crystal, space group, system, method, mean outward shift of the defect site's first shell of neighbours [Å], largest shift of a host atom [Å]
Al5As3Sb2, R3m, "neutral As-on-Al antisite (site 5 of 5), 40-atom cell", r²SCAN, 0.117, 0.130
ordered Hf0.25Zr0.5Ti0.25Si2, "Amm2, #38", "neutral hafnium-on-zirconium antisite defect (HfZr), 36-atom cell", r²SCAN, -0.009, 0.012
MgPb2SnSe4, "P-1, #2", "neutral vacant selenium site (VSe) (next to 1 Mg, 3 Pb and 2 Sn), 32-atom cell", HSE, -0.089, 0.366
LaAgOSe, P4/nmm, "neutral Se vacancy, 32-atom cell", r²SCAN, -0.247, 0.253
ordered Sr0.5Ca0.5CrO4, "I-4m2, #119", "neutral vacant oxygen site (VO) (site 2 of 2), 36-atom cell", HSE, 0.370, 0.392
TiTaCu, P4/nmm, "neutral Ti vacancy, 24-atom cell", r²SCAN, -0.085, 0.171
YNi4In, F-43m, "neutral Ni vacancy, 24-atom cell", r²SCAN, 0.023, 0.052
Cu6NbWTe8, "P-4m2, #115", "neutral vacant copper site (VCu) (site 2 of 3), 32-atom cell", r²SCAN, -0.028, 0.044
La3Pt4Zn4, "C2/m, #12", "neutral lanthanum-on-platinum antisite defect (LaPt) (next to 2 Zn), 33-atom cell", r²SCAN, 0.381, 0.633
ThZrTiO6, "Cm, #8", "neutral titanium-on-thorium antisite defect (TiTh), 36-atom cell", HSE, -0.257, 0.511
ZrTi4NbN6, P3m1, "neutral Nb vacancy, 48-atom cell", r²SCAN, 0.021, 0.095
LaZr2CrN4, P21/m, "neutral Cr vacancy, 32-atom cell", r²SCAN, 0.144, 0.308
Au3GaAl2, "P21/m, #11", "neutral gold-on-gallium antisite defect (AuGa), 24-atom cell", r²SCAN, 0.062, 0.186
SrPt3, "R-3m, #166", "neutral vacant strontium site (VSr) (20-fold site), 36-atom cell", r²SCAN, -0.051, 0.193
Al2O3, "Cm, #8", "neutral vacant aluminum site (VAl), 30-atom cell", r²SCAN, 0.146, 0.410
FeB-type HfSi, Pnma, "neutral Hf vacancy, 32-atom cell", r²SCAN, -0.070, 0.103
K2NaTa3O9, P-3m1, "neutral O vacancy (5-fold site), 45-atom cell", r²SCAN, 0.228, 0.264
LaPtSi2, "Cmcm, #63", "neutral vacant silicon site (VSi) (3-fold site), 32-atom cell", r²SCAN, 0.131, 0.159
CuIn2S2Se2, "C2, #5", "neutral vacant sulfur site (VS), 35-atom cell", r²SCAN, 0.793, 0.906
MgMnRh2, "P4/mmm, #123", "neutral rhodium-on-magnesium antisite defect (RhMg), 32-atom cell", GGA-PBEsol, -0.009, 0.012
Mg6VFeO8, "P4/mmm, #123", "neutral vacant magnesium site (Va_Mg) (site 1 of 3), 32-atom cell", r²SCAN, 0.121, 0.170
YSc3Al2N6, "C2/m, #12", "neutral vacant nitrogen site (VN) (next to 2 Al and 4 Sc), 36-atom cell", r²SCAN, 0.095, 0.177
Rh3Pt, "I4/mmm, #139", "neutral vacant rhodium site (VRh) (site 1 of 2), 32-atom cell", r²SCAN, -0.023, 0.054
CaCu4In8, "C2/m, #12", "neutral vacant indium site (VIn) (site 1 of 4), 26-atom cell", r²SCAN, -0.041, 0.324